{"formula": "YZrPSe", "sg": "R3m", "case": "(11-20) surface, 5.7 Å film", "xc": "r²SCAN", "average nearest-neighbour interatomic distance [Å]": 2.609, "extent of the slab's atomic coordinates along the surface normal [Å]": 4.086, "shortest interatomic distance d_min [Å]": 2.493}